crystal & system & functional & remark & binding energy of occupied level 7 (counted from the highest, with levels of like energy grouped) [eV] & binding energy of occupied level 8 (counted from the highest, with levels of like energy grouped) [eV] & binding energy of occupied level 9 (counted from the highest, with levels of like energy grouped) [eV] & binding energy of occupied level 10 (counted from the highest, with levels of like energy grouped) [eV] & binding energy of occupied level 11 (counted from the highest, with levels of like energy grouped) [eV] & binding energy of occupied level 12 (counted from the highest, with levels of like energy grouped) [eV] \\
\hline
gaseous BMe3(NHMe2) & name: (dimethylamine)trimethylboron & G0W0@ωB97X-D3(BJ)//ωB97X-D3(BJ) & - & 14.4 & 14.7 & 15.0 & 16.2 & 17.2 & 18.1 \\
gaseous RuH(PF3)2 & name: hydridobis(trifluorophosphine)ruthenium & G0W0@ωB97X-D3(BJ)//ωB97X-D3(BJ) & not checked against measurements & 13.2 & 13.5 & 13.6 & 15.6 & 15.9 & 16.1 \\